2D GeS (monolayer, SnS prototype), zigzag lattice constant changed by +4%, armchair unchanged, internal coordinates relaxed from a polar input structure by r2SCAN+rVV10 (remark: not checked against measurements) → smallest Ge-S separation for Ge atoms having 5 neighbors 2.39 angstrom, longest Ge–S bond length (5-fold coordinated Ge) 3.53 angstrom